Calculated properties

With PET-OMat-S (machine-learned potential), we obtain for PuPt₂Si₂ (space group P4/nmm) (under biaxial strain of +0.5% in the (001) plane) (remark: not the ground state) a strain energy of 0.388 meV atom⁻¹ and an average in-plane stress (tensile positive) of 0.705 GPa.

With hybrid DFT (HSE06), we obtain for orthorhombic strontium molybdate(IV) (ε = +1.5% along [001], all other strain components zero) a strain energy of 2.655 meV atom⁻¹ and a uniaxial tensile stress (negative in compression) of 4.485 GPa.

With SCAN, we obtain for lead telluride (PbTe) (space group P6₃/mmc) ([0001] axis strained uniaxially by -2%) a strain energy of 2.277 meV atom⁻¹ and a uniaxial tensile stress (negative in compression) of -0.991 GPa.

With DFT-PBEsol, we obtain for LiLa₂NbO₆ (space group P2₁/c) (ε = +1% along [001], all other strain components zero) a strain energy of 0.574 meV atom⁻¹ and a uniaxial tensile stress (negative in compression) of 1.865 GPa.

With DFT (r2SCAN), we obtain for TlCuO₂ (space group P6₃/mmc) (under biaxial strain of +3% in the (0001) plane) (remark: doubtful) a strain energy of 10.12 meV atom⁻¹.

With PET-MAD-S 1.6 (machine-learned potential), we obtain for Zr2PdSi2 (space group Immm) (+1% uniaxial strain along [010]) a strain energy of 0.867 meV atom⁻¹ and a uniaxial tensile stress (negative in compression) of 1.717 GPa.

Calculations on scheelite-type yttrium orthovanadate (+2.4% biaxial strain in (100), no Poisson relaxation) with hybrid DFT (HSE06) (remark: doubtful: two programs disagree under PBEsol) yield a strain energy of 12.82 meV atom⁻¹.

With hybrid DFT (HSE06), we obtain for Fe₃GaN (space group Cmcm) (+1.5% biaxial strain in (001), no Poisson relaxation) (remark: doubtful) a strain energy of 2.734 meV atom⁻¹ and an average in-plane stress (tensile positive) of 2.554 GPa.

With DFT (r2SCAN), we obtain for CdZn₇O₈ (space group P3m1) (+2% biaxial strain in (112̄0), no Poisson relaxation) (remark: doubtful: two programs disagree under PBEsol) a strain energy of 9.268 meV atom⁻¹.

With PET-OMat-S (machine-learned potential), we obtain for Fe₂In₃ (space group P3̄m1) (under biaxial strain of +2% in the (0001) plane) a strain energy of 7.443 meV atom⁻¹ and an average in-plane stress (tensile positive) of 2.975 GPa.

Calculations on willemite-type zinc germanate ([0001] axis strained uniaxially by -2%) with DFT (r2SCAN) yield a strain energy of 2.836 meV atom⁻¹ and a uniaxial tensile stress (negative in compression) of -3.404 GPa.

With DFT (r2SCAN), we obtain for GST124 (GeSb₂Te₄) (space group R3̄m) (under biaxial strain of +3% in the (0001) plane) (remark: doubtful) a strain energy of 9.679 meV atom⁻¹.